Simulation summary

formula & theory & signed vertical distance of Ag above the clean slab's top atoms [Å] & Ag offset from the lattice site [Å] & Ag–Co nearest-neighbour distance [Å] & Ag–Si nearest-neighbour distance [Å] & Bader charge of the silver atom [e] & largest atomic displacement in the host lattice [Å] \\
\hline
Co/Si-terminated CoSi(100) slab with Ag substituted for one of its top-layer Si atoms & rev-vdW-DF2 & 0.51 & 0.53 & 2.57 & 2.75 & -0.09 & 0.11 \\